DFT-PBEsol gives tetragonal Ba₂SrTi₃O₉ (space group P4mm, #99) (-1.5% equibiaxial strain in (100)) a strain energy of 5.097 meV/atom and an average in-plane stress (tensile positive) of -4.459 GPa.
DFT (LDA) gives monoclinic Mo₄SSeTe₆ (space group Pm, #6) (remark: doubtful: it includes the strain energy of another functional's geometry) a heat of formation of -0.4 eV/atom.
MACE-MPA-0 (machine-learned potential) predicts that cubic FeNi₂ (space group Fd3̄m, #227) has a relative total energy (Cmmm phase taken as zero) of 177.3 meV/atom.
DFT-PBE gives tetragonal HfCr₂Ni₉ (space group I4/mmm, #139) a cell volume per atom of 12 Å³/atom.